DFT results

DFT-HSE06 predicts that LiPb3SiSe4Br3 in P3m1 has a net moment of 0.0 μB per atom. DFT-r2SCAN gives monoclinic TaZr2N4 in C2/m a net moment of 0.0 μB per atom. DFT-r2SCAN gives Cs6Ta3Ni3Zn4As10 in P-4m2 a net moment of 0.0 μB per atom. DFT-r2SCAN gives MgHfO3 in R3c a net moment of 0.0 μB per atom. DFT-r2SCAN gives calcium ferrite-type Al2MgO4 in Pnma a net moment of 0.0 μB per atom. DFT-r2SCAN gives orthorhombic Nb5B6 in Cmmm a net moment of 0.0 μB per atom. DFT-HSE06 predicts that Sr5O2(AsO4)2 in P4212 has a net moment of 0.0 μB per atom. DFT-r2SCAN gives monoclinic IrCo3B4 in Pm (remark: the magnetic order is undecided) a net moment of 0.0 μB per atom. DFT-r2SCAN gives tetragonal Cu2TiSi2 in I4/mmm a net moment of 0.0 μB per atom. r2SCAN+rVV10 gives rhombohedral BiNaSe2 in R-3m a net moment of 0.0 μB per atom. r2SCAN+rVV10 predicts that monoclinic Mg2SiS2O6F8 in C2/m has a net moment of 0.0 μB per atom. HSEsol predicts that monoclinic KAs3O6 in P2_1 has a net moment of 0.0 μB per atom.